DFT results

We ran r2SCAN meta-GGA on Cu3 O12 Ru4 Y1 in Im-3 and found that its maximum local magnetic moment is 0.83 μ_B, its saturation magnetisation μ_0M_s is 0.23 T and its magnitude of the spin polarization at the Fermi level is 100 %.